Computed values

We ran r²SCAN on Ga2Te5 in I4/m ([001]–[110] shear strain: +3.6%) and found that its εs is 21.6. When SrCu2SiSSe3 in P1 is calculated with GGA-PBEsol (remark: doubtful), the εs is 13.4. When K2NaIrH6 in Fm-3m is calculated with GGA-PBEsol, the εs is 8.7. We ran r²SCAN on NaAgPbSnCl6 in R3 and found that its mean clamped-ion dielectric constant is 3.678 and its mean long-wavelength refractive index is 1.918. We ran GGA-PBEsol on In4As2NP in Cm (ε = +3% along [001], all other strain components zero) and found that its elastic strain energy is 6.582 meV atom⁻¹ and its uniaxial stress (+ tensile, − compressive) is 2.905 GPa. When ordered In0.5Ga0.5N in Cm is calculated with PET-OMAD-S (machine-learned potential), the bulk modulus is 151 GPa. When Sr2BiI in R-3m is calculated with PET-OMAD-S (machine-learned potential), the bulk modulus is 21 GPa. We ran r2SCAN+SOC on Ca8SnGeP2 in I4/mmm (at 1 GPa) and found that its DOS within ~0.4 eV of EF is 0.356 states/eV per atom. We ran r²SCAN on GeC in R-3m (+3% biaxial strain in the (10-10) plane) and found that its elastic strain energy is 27.19 meV atom⁻¹ and its mean biaxial stress (tension positive) is 11.19 GPa. When Ag10InSn in C2/m ((001) biaxial strain, ε = +3%) is calculated with GGA-PBEsol (remark: without LO-TO splitting), the highest phonon wavenumber at q = 0 (without LO–TO splitting) is 166 1/cm. We ran GGA-PBEsol on Fe2RuIn3 in P4/mmm and found that its polycrystalline transverse sound velocity is 2.194 km s⁻¹ and its elastic Debye temperature θD is 292.3 K. We ran TM on V6AlSn in Amm2 and found that its formation enthalpy is -0.17 eV/atom.